Computed values

crystal, space group, case, functional, remark, result
(11-20)-oriented Fe2Co3Ni2 surface, R3m, film thickness 4.9 Å, optPBE-vdW, -, average DOS within approximately ±0.2 eV of the Fermi level 1.226 states/eV per atom; spin polarisation near the Fermi level -68.99 %; maximum spin magnetic moment on a single atom 2.942 μB
(110)-oriented Au3In2Bi2 surface, C2/m, film thickness 8.1 Å, optB88-vdW, -, average DOS within approximately ±0.2 eV of the Fermi level 0.489 states/eV per atom
(110)-oriented Ru2AuAl3 surface, P4/mmm, film thickness 6.5 Å, DFT (LDA), doubtful, average DOS within approximately ±0.2 eV of the Fermi level 0.552 states/eV per atom
(010)-oriented PdIrTe3 surface, Cmc21, film thickness 10.4 Å, hybrid DFT (HSE06), -, average DOS within approximately ±0.2 eV of the Fermi level 0.438 states/eV per atom
La2Zn2In, P4/mbm, "(100) surface, 10.8 Å film", hybrid DFT (HSE06), -, average DOS within approximately ±0.2 eV of the Fermi level 0.676 states/eV per atom
(010)-oriented Fe3Si4 surface, C2/m, film thickness 9.0 Å, r²SCAN+rVV10, -, average DOS within approximately ±0.2 eV of the Fermi level 0.506 states/eV per atom; spin polarisation near the Fermi level -25.72 %; maximum spin magnetic moment on a single atom 2.509 μB
(110)-oriented MnRhTe surface, F-43m, film thickness 10.7 Å, hybrid DFT (HSE06), -, average DOS within approximately ±0.2 eV of the Fermi level 0.357 states/eV per atom; spin polarisation near the Fermi level 56.95 %; maximum spin magnetic moment on a single atom 4.365 μB
(110)-oriented VRh3Ga2 surface, P4/mmm, film thickness 6.0 Å, HSE12s, -, average DOS within approximately ±0.2 eV of the Fermi level 0.470 states/eV per atom
(11-20)-oriented RaWF6 surface, R-3m, film thickness 7.6 Å, N12, -, average DOS within approximately ±0.2 eV of the Fermi level 1.713 states/eV per atom
Hf2Mo2C3, C2/m, "(001) surface, 10.4 Å film", hybrid DFT (HSE06), -, average DOS within approximately ±0.2 eV of the Fermi level 0.368 states/eV per atom
Ni2AgIn2, -, "(0001)-cut slab, ca. 10 Å thick, in the ordered crystal's own setting, outermost In sites occupied by Bi", DFT (r2SCAN), -, average DOS within approximately ±0.2 eV of the Fermi level 0.503 states/eV per atom
La3RhAl3Ge2, P-62m, "(10-10) surface, 6.2 Å film", DFT (PBEsol), doubtful, average DOS within approximately ±0.2 eV of the Fermi level 0.759 states/eV per atom
(010)-oriented Ta3MoAs3P surface, Cm, film thickness 5.0 Å, hybrid DFT (HSE06), -, average DOS within approximately ±0.2 eV of the Fermi level 0.279 states/eV per atom
YPtAg, Cmcm, "(010) surface, 14.3 Å film", rev-vdW-DF2, -, average DOS within approximately ±0.2 eV of the Fermi level 0.468 states/eV per atom
Sc4RhPt2Zn, R-3m, -, DFT (PBEsol), -, average DOS within approximately ±0.2 eV of the Fermi level 0.581 states/eV per atom; Hill shear modulus 51.20 GPa; modulus of elasticity (Hill average) 136.1 GPa; C11 204.9 GPa; C12 100.6 GPa; C13 93.78 GPa
Ag8Cu, -, "(001)-cut slab, t_film ≈ 11 Å, surface ∥ parent {311}_cubic, outermost Ag → Hg", MS-B86bl, -, average DOS within approximately ±0.2 eV of the Fermi level 0.271 states/eV per atom
(001)-oriented Pd2AuCu2 surface, C2/m, film thickness 12.9 Å, hybrid DFT (HSE06), doubtful, average DOS within approximately ±0.2 eV of the Fermi level 0.198 states/eV per atom
(100)-oriented PuCu2Si2 surface, I4/mmm, film thickness 3.9 Å, DFT (r2SCAN), not the ground state, average DOS within approximately ±0.2 eV of the Fermi level 0.770 states/eV per atom; spin polarisation near the Fermi level 48.76 %; maximum spin magnetic moment on a single atom 5.054 μB
PuSi, Pnma, -, PBEsol+SOC, -, average DOS within approximately ±0.2 eV of the Fermi level 3.024 states/eV per atom; maximum spin magnetic moment on a single atom 4.768 μB; maximum absolute m_orb over all atomic sites 2.443 μB
LaCu2GaGe, P4/nmm, -, DFT (LDA), -, average DOS within approximately ±0.2 eV of the Fermi level 0.434 states/eV per atom
SrPdSb, -, "(11-20)-cut slab, ca. 9 Å thick, in the ordered crystal's own setting, outermost Sb sites occupied by As", hybrid DFT (HSE06), -, average DOS within approximately ±0.2 eV of the Fermi level 0.629 states/eV per atom
(110)-oriented Rb3As2 surface, C2/c, film thickness 18.9 Å, r²SCAN+SOC, -, average DOS within approximately ±0.2 eV of the Fermi level 0.948 states/eV per atom
(100)-oriented SrFe2NAs surface, Cmcm, film thickness 7.7 Å, hybrid DFT (HSE06), -, average DOS within approximately ±0.2 eV of the Fermi level 0.174 states/eV per atom; spin polarisation near the Fermi level 48.36 %; maximum spin magnetic moment on a single atom 2.796 μB
Zr3NbPd2, -, "(110) film, about 10 Å thick ({110} on the underlying cubic axes)", HISS, -, average DOS within approximately ±0.2 eV of the Fermi level 0.872 states/eV per atom
MgZnBi, C2/m, -, DFT (LDA), -, average DOS within approximately ±0.2 eV of the Fermi level 0.273 states/eV per atom
TaCo2Ni, -, "(0001) film, about 12 Å thick (on the ordered crystal's own axes), with Ir for the outermost Co", DFT (PBEsol), -, average DOS within approximately ±0.2 eV of the Fermi level 0.923 states/eV per atom; spin polarisation near the Fermi level -6.74 %; maximum spin magnetic moment on a single atom 0.266 μB
(11-20)-oriented TiTaNb2C3 surface, R3m, film thickness 4.7 Å, HSE03, -, average DOS within approximately ±0.2 eV of the Fermi level 0.506 states/eV per atom
(10-11)-oriented Rh4Ni surface, R-3m, film thickness 9.2 Å, WC, -, average DOS within approximately ±0.2 eV of the Fermi level 1.663 states/eV per atom; spin polarisation near the Fermi level -10.03 %; maximum spin magnetic moment on a single atom 0.597 μB
(010)-oriented Ag2GaS3 surface, Cc, film thickness 17.9 Å, DFT (r2SCAN), -, average DOS within approximately ±0.2 eV of the Fermi level 0.635 states/eV per atom
(100)-oriented LaAg2Al2 surface, I4/mmm, film thickness 6.7 Å, r²SCAN+D4, -, average DOS within approximately ±0.2 eV of the Fermi level 0.699 states/eV per atom
TaAu4, I4/mmm, -, DFT (PBEsol), -, average DOS within approximately ±0.2 eV of the Fermi level 0.427 states/eV per atom
(101)-oriented VWPd4 surface, P4/mmm, film thickness 10.6 Å, DFT (r2SCAN), doubtful, average DOS within approximately ±0.2 eV of the Fermi level 0.745 states/eV per atom; spin polarisation near the Fermi level -1.07 %; maximum spin magnetic moment on a single atom 1.838 μB